Computed values

CaLaAuIn [F-43m]; AM05; N(E) within ~0.2 eV of EF 0.617 states/eV per atom; average band velocity magnitude at EF 5.015 10⁵ m/s
MoRh2Zn [Pmmm]; r²SCAN; N(E) within ~0.2 eV of EF 0.639 states/eV per atom; average band velocity magnitude at EF 4.899 10⁵ m/s; isotropically averaged Drude plasma energy 5.936 eV; directionally averaged resistivity–mean free path product 8.135 10⁻¹⁶ Ω m²
LaMg₆Al₂ [P4/mmm]; LDA (remark: doubtful); N(E) within ~0.2 eV of EF 0.394 states/eV per atom
NbAuAl [P6̄m2]; GAM; N(E) within ~0.2 eV of EF 0.738 states/eV per atom; average band velocity magnitude at EF 2.737 10⁵ m/s; isotropically averaged Drude plasma energy 3.220 eV; intraband plasma frequency ωp (E ∥ ab) 3.395 eV; c-axis Drude plasma frequency 2.838 eV; directionally averaged resistivity–mean free path product 14.75 10⁻¹⁶ Ω m²
Ir₃PtAl₄ [Pmmm]; GGA-PBEsol; N(E) within ~0.2 eV of EF 0.213 states/eV per atom; isotropic shear modulus μ (Hill approximation) 112.4 GPa; Young's modulus (Voigt–Reuss–Hill average) 290.7 GPa; ν_VRH 0.293; polycrystalline P-wave velocity 5.357 km/s; aggregate shear-wave velocity VS 2.897 km/s
TaMoAuPt [Pmmm]; r²SCAN; N(E) within ~0.2 eV of EF 0.847 states/eV per atom; average band velocity magnitude at EF 3.628 10⁵ m/s
CaRhCu₄ [F4̄3m], on the lattice of CaAgCu4; vdW-DF2; N(E) within ~0.2 eV of EF 0.415 states/eV per atom
GeSiC [Imm2]; r2SCAN+D3(BJ); N(E) within ~0.2 eV of EF 0.045 states/eV per atom
Y₂TiNbGe₂ [P4̄m2]; WC; N(E) within ~0.2 eV of EF 0.989 states/eV per atom; largest single-site spin moment (m_max) 0.000 μ_B
TiNbMoZn [P4mm], -1% uniaxial strain along [001]; WC; N(E) within ~0.2 eV of EF 0.843 states/eV per atom; average band velocity magnitude at EF 2.862 10⁵ m/s
Ta₂MoIr [Fm3̄m]; rVV10; N(E) within ~0.2 eV of EF 0.768 states/eV per atom; average band velocity magnitude at EF 4.069 10⁵ m/s
NiAl₃ [Cmcm]; vdW-DF-cx; N(E) within ~0.2 eV of EF 0.278 states/eV per atom
Ta₅Pd₂ [I4/mmm]; SOGGA; N(E) within ~0.2 eV of EF 0.819 states/eV per atom
Y₂Rh₂In [Immm]; GGA-PBEsol; N(E) within ~0.2 eV of EF 0.613 states/eV per atom; isotropic shear modulus μ (Hill approximation) 35.28 GPa; Young's modulus (Voigt–Reuss–Hill average) 95.80 GPa; ν_VRH 0.358; polycrystalline P-wave velocity 4.460 km/s; aggregate shear-wave velocity VS 2.100 km/s
Au8Sn [I4/mmm]; AM05 (remark: doubtful); N(E) within ~0.2 eV of EF 0.295 states/eV per atom
TiRh₂Ga [P4/mmm]; HSE06; N(E) within ~0.2 eV of EF 0.354 states/eV per atom; average band velocity magnitude at EF 5.919 10⁵ m/s
MoP2 [Cmc21], -1% uniaxial strain along [100]; r2SCAN-L; N(E) within ~0.2 eV of EF 0.172 states/eV per atom; energy difference ΔE with respect to the unstrained lattice 1.358 meV per atom; uniaxial stress (tension positive) -2.727 GPa
W₃V [Cmmm]; GGA-PBEsol; N(E) within ~0.2 eV of EF 0.481 states/eV per atom; average band velocity magnitude at EF 6.245 10⁵ m/s; isotropic shear modulus μ (Hill approximation) 128.5 GPa; Young's modulus (Voigt–Reuss–Hill average) 335.9 GPa; ν_VRH 0.307; polycrystalline P-wave velocity 5.267 km/s
Ni2AuCu3 [P4/mmm]; HSE06; N(E) within ~0.2 eV of EF 0.244 states/eV per atom; isotropic shear modulus μ (Hill approximation) 45.39 GPa; Young's modulus (Voigt–Reuss–Hill average) 124.1 GPa; c11 168.1 GPa; c12 153.8 GPa; c13 143.9 GPa
3R-NbS2 [R3m]; HSE06+D3(BJ); N(E) within ~0.2 eV of EF 0.690 states/eV per atom; average band velocity magnitude at EF 3.043 10⁵ m/s
NiCu3 [Pm-3m], on the lattice of PtCu3; r²SCAN; N(E) within ~0.2 eV of EF 0.667 states/eV per atom; average band velocity magnitude at EF 3.952 10⁵ m/s; largest single-site spin moment (m_max) 0.000 μ_B; isotropically averaged Drude plasma energy 5.662 eV; directionally averaged resistivity–mean free path product 8.469 10⁻¹⁶ Ω m²
MgSc₂Pd₃ [P4/mmm], +1.2% uniaxial strain along [110]; r²SCAN (remark: doubtful); N(E) within ~0.2 eV of EF 0.461 states/eV per atom
Mg7Zn [P-6m2]; BEEF-vdW (remark: doubtful: the k-mesh, or the interpolation on it, may be too coarse); N(E) within ~0.2 eV of EF 0.326 states/eV per atom
V₃Ag [Cmmm]; HSE06; N(E) within ~0.2 eV of EF 0.762 states/eV per atom; average band velocity magnitude at EF 3.831 10⁵ m/s; isotropic shear modulus μ (Hill approximation) 46.91 GPa; Young's modulus (Voigt–Reuss–Hill average) 128.7 GPa; ν_VRH 0.372; polycrystalline P-wave velocity 5.482 km/s
WCu₅ [P6̄2m]; HSE06; N(E) within ~0.2 eV of EF 0.309 states/eV per atom
Si7C [P-4m2]; GFN1-xTB (tight binding); N(E) within ~0.2 eV of EF 0.041 states/eV per atom
YNi2In [P63/mmc]; LAK; N(E) within ~0.2 eV of EF 0.689 states/eV per atom
Sc₄HfAg [P4/mmm]; r2SCAN+rVV10; N(E) within ~0.2 eV of EF 1.428 states/eV per atom
NiAs-type TiAs, +3% shear strain between [11-20] and [1-100]; rMS-RPBEl; N(E) within ~0.2 eV of EF 0.756 states/eV per atom; average band velocity magnitude at EF 3.162 10⁵ m/s; energy difference ΔE with respect to the unstrained lattice 2.579 meV per atom; shearing stress 1.554 GPa
LaPd₄Pt [Cmmm]; HSE06; N(E) within ~0.2 eV of EF 0.501 states/eV per atom
Ta₂Ni₂Sn [Cmmm]; HSE06; N(E) within ~0.2 eV of EF 0.484 states/eV per atom
Ge2Si2C [R3m], +2.4% biaxial strain in the (0001) plane, other dimensions held; SCAN; N(E) within ~0.2 eV of EF 0.096 states/eV per atom